According to SCAN, BiGaPt2 (space group #59) (remark: doubtful: it includes the strain energy of another functional's geometry) has a formation enthalpy of -0.48 eV atom⁻¹.

At the GGA-PBE level, Ta2MoGeSi5 (space group Cm) shows a formation enthalpy of -0.36 eV atom⁻¹.

At the PBEsol+D3 level, S3Te2Zn5 (space group #160) (remark: doubtful: it includes the strain energy of another functional's geometry) shows a formation enthalpy of -0.51 eV atom⁻¹.

At the PET-OMAD-S (machine-learned potential) level, Cd2HgS2Te (space group #156) shows a formation enthalpy of -0.41 eV atom⁻¹.

According to SevenNet-0 (machine-learned potential), BaO6Ti3 (space group #123) has a formation enthalpy of -2.70 eV atom⁻¹.

According to GGA-PBEsol, Gd2CoTiO6 (space group Fm-3m) has a formation enthalpy of -2.73 eV atom⁻¹.

At the GGA-PBEsol level, titanium orthosilicate (TiSiO4) (space group #216) shows a formation enthalpy of -2.95 eV atom⁻¹.

At the PBE+U level, Cr4MgMnO8 (space group #119) shows a formation enthalpy of -2.48 eV atom⁻¹.

According to LDA, AgI4Sc (space group #10) has a formation enthalpy of -1.23 eV atom⁻¹.

At the GGA-PBE level, Fe2Ho7Mg3 (space group #8) shows a formation enthalpy of -0.04 eV atom⁻¹.

At the LDA level, NaCaHfNbO6 (space group F-43m) shows a formation enthalpy of -3.26 eV atom⁻¹.

At the optB88-vdW level, Al2C3Hf5 (space group #166) (remark: doubtful: it includes the strain energy of another functional's geometry) shows a formation enthalpy of -0.90 eV atom⁻¹.

At the MACE-MPA-0 (machine-learned potential) level, AlN2Nb (space group #166) shows a formation enthalpy of -0.99 eV atom⁻¹.

At the vdW-DF level, MgO6Pt3 (space group #65) shows a formation enthalpy of -1.13 eV atom⁻¹.

According to GGA-PBE, LiAgP2Te6 (space group C2) (remark: doubtful: it includes the strain energy of another functional's geometry) has a formation enthalpy of -0.04 eV atom⁻¹.

At the GGA-PBEsol level, AsBaCaO6Y (space group #216) (remark: doubtful: it includes the strain energy of another functional's geometry) shows a formation enthalpy of -2.61 eV atom⁻¹.

At the rev-vdW-DF2 level, Hf2S6Ti (space group #164) shows a formation enthalpy of -1.63 eV atom⁻¹.

According to GGA-PBEsol, Hf2WSiO8 (space group I-4m2) (remark: doubtful: a missing or small moment may come from starting with too little spin, or none) has a formation enthalpy of -2.72 eV atom⁻¹.

At the GGA-PBE level, LuYPCl (space group R3m) (remark: doubtful: it includes the strain energy of another functional's geometry) shows a formation enthalpy of -1.50 eV atom⁻¹.

According to GGA-PBE, HfTi4Nb2N7 (space group R3m) has a formation enthalpy of -1.48 eV atom⁻¹.

According to GGA-PBE, AlNi2PTi2 (space group #160) has a formation enthalpy of -0.68 eV atom⁻¹.

According to GGA-PBEsol, Al4La3O12Y (space group #229) has a formation enthalpy of -3.38 eV atom⁻¹.

At the GGA-PBE level, CoNiSi (space group #156) shows a formation enthalpy of -0.44 eV atom⁻¹.

According to MACE-MPA-0 (machine-learned potential), TaMo3C4 (space group Pm-3m) has a formation enthalpy of -0.03 eV atom⁻¹.